Calculations on Au2InSn [P-6m2, no. 187] with DFT (PBEsol) (remark: doubtful) yield a mean NN distance of 2.806 Å and a c-axis lattice parameter of 5.580 Å.

Calculations on TiPtSi [Pnma] (on the lattice of ZrPtSi) with DFT (PBEsol) yield a mean NN distance of 2.549 Å and a mean distance d_avg of the 15 nearest atoms from the Ti site of 3.037 Å.

Calculations on C15 Laves phase BaRh2 (on the lattice of BaPt2) with DFT (PBEsol) yield a mean NN distance of 2.951 Å and a mean distance d_avg of the 6 nearest atoms from the Rh site of 2.790 Å.

Calculations on low quartz (silica) (+3.6% uniaxial strain along [0001], other dimensions held) with DFT (PBEsol) yield a mean NN distance of 1.622 Å, a min. Si–1NN distance of 1.622 Å and a longest Si–neighbour distance in the first coordination sphere of 1.625 Å.